Simulation summary

rev-vdW-DF2 gives the Ru(CH$_3$C(CH$_2$)CC(CH$_2$)CH$_3$) adsorbate on the Ru(10$\bar{1}$1) slab a shortest bond from adsorbate Ru to surface Ru of 2.42 Å, a shortest bond from adsorbate C to surface Ru of 2.08 Å, a shortest bond from adsorbate H to surface Ru of 2.00 Å, a Ru-C bond length within the adsorbate of 2.41 Å, a Ru-H bond length within the adsorbate of 1.98 Å and a longest C-H bond length within the adsorbate of 1.16 Å.